DFT results

When an O atom (bonded to 1 In and 3 Ga; 3.37 Å from the defect) at an O vacancy holding one H (charge -1; as H on metal; the missing O was bonded to 1 In, 2 Ga and 1 Zn; nearest metals In at 1.6 Å, Ga at 2.0 Å, Ga at 2.1 Å, Zn at 2.7 Å and Ga at 3.5 Å) in amorphous In-Ga-Zn oxide (In:Ga:Zn = 2:3:1) is calculated with r2SCAN (remark: not checked against measurements; a learned potential made the glass; it may ionize in a larger cell; metals trap two of the electrons, and in HSE06 such forms are almost never as stable as charge +1; without the cell's charged background, about 0.2 eV higher per unit of positive charge; with the core hole its sign may differ), the initial-state O 1s binding-energy shift (relative to its element's mean in the defect-free film) is -0.01 eV and the initial-state O 1s binding-energy shift (relative to the same atom without the defect) is -0.32 eV.